According to hybrid DFT (HSE06), Rh2CoAl3 [P4/mmm] has a magnetic moment per atom of 0.15 μB per atom.
According to DFT (PBEsol), Rb2CrF4 [I4/mmm] has a magnetic moment per atom of 0.57 μB per atom.
At the optB88-vdW level, MoHf2S6 [R-3] shows a magnetic moment per atom of 0.22 μB per atom.
According to PBEsol+SOC, Sc2Mn3Ir [R-3m] (remark: doubtful) has a magnetic moment per atom of 0.18 μB per atom.